First-principles data

the gas-phase dissociation MoCl(NCMe)2⁺ (rearranged) → Mo(NCMe)2 + Cl⁺, NCMe: acetonitrile; ωB97M-V//ωB97X-D3(BJ) (remark: not checked against measurements); dissociation energy at 0 K: 11.19 eV
gas-phase dissociation NbCl5(NMe3)⁻ → NbCl4(NMe3)⁻ + Cl; ωB97M-V//ωB97X-D3(BJ) (remark: not checked against measurements; far from the other functionals); dissociation energy at 0 K: 3.34 eV
gas-phase dissociation LaCl2(OtBu)⁻ → LaCl2 + OtBu⁻; ωB97M-V//ωB97X-D3(BJ) (remark: not checked against measurements); dissociation energy at 0 K: 4.32 eV
gas-phase dissociation CoCp(CO)(NCMe)⁺ → CoCp(CO) + MeCN⁺, NCMe: acetonitrile; ωB97M-V//ωB97X-D3(BJ) (remark: not checked against measurements; the double hybrid and the other functionals disagree); dissociation energy at 0 K: 6.73 eV
gas-phase dissociation Zr(vinyl)(NMe2)3⁺ (rearranged) → Zr(vinyl)(NMe2)2 + NMe2⁺ (rearranged); ωB97M-V//ωB97X-D3(BJ) (remark: not checked against measurements); dissociation energy at 0 K: 2.58 eV
MgH⁻ + NiPr$_{2}$ dissociation channel of gas-phase MgH(NiPr$_{2}$)⁻; ωB97M-V//ωB97X-D3(BJ) (remark: not checked against measurements; the ion is at best metastable); dissociation energy at 0 K: 2.22 eV
gas-phase dissociation Se(NH2)(NEt2)⁻ → Se(NEt2)⁻ + NH2; ωB97M-V//ωB97X-D3(BJ) (remark: not checked against measurements; the ion is at best metastable); dissociation energy at 0 K: 0.58 eV
the gas-phase dissociation Sc(OH)(OEt)2⁻ → Sc(OEt)2 + OH⁻; ωB97M-V//ωB97X-D3(BJ) (remark: not checked against measurements); dissociation energy at 0 K: 3.87 eV
the gas-phase dissociation LaCl3(PMe3)⁺ → LaCl2(PMe3)⁺ + Cl; ωB97M-V//ωB97X-D3(BJ) (remark: not checked against measurements); dissociation energy at 0 K: 2.31 eV
gas-phase dissociation Fe(dmbd)(CO)3⁺ → Fe(dmbd)(CO)2 + CO⁺, dmbd: 2,3-dimethylbutadiene; ωB97M-V//ωB97X-D3(BJ) (remark: not checked against measurements; the double hybrid and the other functionals disagree; a ground state's spin is unsure); dissociation energy at 0 K: 8.75 eV
gas-phase dissociation PtMe2(PMe3)⁺ → PtMe2 + PMe3⁺; ωB97M-V//ωB97X-D3(BJ) (remark: not checked against measurements); dissociation energy at 0 K: 2.42 eV
gas-phase dissociation TePhCl⁻ → TeCl⁻ + Ph; ωB97M-V//ωB97X-D3(BJ) (remark: not checked against measurements); dissociation energy at 0 K: 2.05 eV
gas-phase dissociation VH(vinyl)3⁻ (rearranged) → V(vinyl)3⁻ (rearranged) + H; ωB97M-V//ωB97X-D3(BJ) (remark: not checked against measurements; unsure, as CCSD(T) disagrees); dissociation energy at 0 K: 2.76 eV
gas-phase dissociation NbHEt4⁺ (rearranged) → NbEt4 + H⁺; ωB97M-V//ωB97X-D3(BJ) (remark: not checked against measurements); dissociation energy at 0 K: 10.01 eV
the gas-phase dissociation Ti(NMe2)3(O2CH)⁻ → Ti(NMe2)3⁻ + O2CH; ωB97M-V//ωB97X-D3(BJ) (remark: not checked against measurements; a ground state's spin is unsure); dissociation energy at 0 K: 5.85 eV
Zr(GeH$_{3}$)Cl$_{3}$⁺ (rearranged isomer) → ZrCl$_{3}$ + GeH$_{3}$⁺, gas phase; ωB97M-V//ωB97X-D3(BJ) (remark: not checked against measurements); dissociation energy at 0 K: 1.32 eV
gas-phase dissociation SnH3(hmds)⁻ → SnH3 + hmds⁻, hmds: bis(trimethylsilyl)amido; ωB97M-V//ωB97X-D3(BJ) (remark: not checked against measurements); dissociation energy at 0 K: 0.92 eV
gas-phase dissociation PH2(hmds)⁺ → PH(hmds) + H⁺, hmds: bis(trimethylsilyl)amido; ωB97M-V//ωB97X-D3(BJ) (remark: not checked against measurements); dissociation energy at 0 K: 9.08 eV
gas-phase dissociation ScCp2H⁺ (rearranged) → ScCpH + Cp⁺; ωB97M-V//ωB97X-D3(BJ) (remark: not checked against measurements); dissociation energy at 0 K: 5.67 eV
gas-phase dissociation Hf(vinyl)(NMe2)3⁻ → Hf(NMe2)3⁻ + C2H3; ωB97M-V//ωB97X-D3(BJ) (remark: not checked against measurements; the ion is at best metastable); dissociation energy at 0 K: 3.46 eV
the gas-phase dissociation ZrCl2(NMe2)⁺ → ZrCl2 + NMe2⁺ (rearranged); ωB97M-V//ωB97X-D3(BJ) (remark: not checked against measurements); dissociation energy at 0 K: 3.03 eV
the gas-phase dissociation P(NH2)(OtBu)2⁺ → P(OtBu)2⁺ + NH2; ωB97M-V//ωB97X-D3(BJ) (remark: not checked against measurements); dissociation energy at 0 K: 2.01 eV
the gas-phase dissociation ZrCl3(NiPr2)⁺ → ZrCl2(NiPr2) + Cl⁺; ωB97M-V//ωB97X-D3(BJ) (remark: not checked against measurements); dissociation energy at 0 K: 9.83 eV
the gas-phase dissociation Ti(NH2)2(NMe2)2⁺ → Ti(NH2)2(NMe2) + NMe2⁺ (rearranged); ωB97M-V//ωB97X-D3(BJ) (remark: not checked against measurements); dissociation energy at 0 K: 1.86 eV